{"formula": "Ni5Co4Fe2Mn", "sg": "Pmmm", "case": "[001] axis strained by +3.6%, remaining dimensions unchanged", "xc": "LDA", "net magnetic moment [μB/atom]": 1.33}
{"formula": "CrTiCa2O6", "sg": "P4/mmm", "xc": "PW91", "net magnetic moment [μB/atom]": 0.20}